Calculated properties

* As2Ga6PSb3 (space group Pm, No. 6): DFT-PBEsol (remark: doubtful) elastic Debye temperature 287.9 K
* BaAlGa intermetallic (space group P-6m2, No. 187): PBEsol+D3(BJ) elastic Debye temperature 261.9 K
* CsGeClI2 (space group P4/mmm): rev-vdW-DF2 elastic Debye temperature 171.0 K
* ordered In0.2Ga0.8As (space group I-4, No. 82): DFT-PBEsol elastic Debye temperature 309.8 K